Simulation summary

[HSE06 on r2SCAN geometries] low-density a-InGaZnO4 (ρ = 5.24 g/cm³), O atom (bonded to 1 In and 2 Ga; 2.95 Å from the defect) at interstitial H (charge +1; as a hydroxyl; nearest metals Ga at 2.4 Å, Zn at 2.4 Å, In at 3.1 Å, Ga at 3.3 Å and Ga at 3.3 Å) (remark: such values missed their lab check; a learned potential made the glass): quadrupole coupling C_Q of ¹⁷O = 4.86 MHz